Q: What does r2SCAN give for ScNi6In6 (space group P6/mmm) (remark: the magnetic order is undecided)?
A: The highest magnetic moment on any atom is 0.15 μB, the magnetization is 0.05 T, the magnitude of the spin polarisation of the Fermi-level density of states is 12 % and the energy gain of the FM state over the most stable alternative spin configuration is 1 meV per magnetic atom.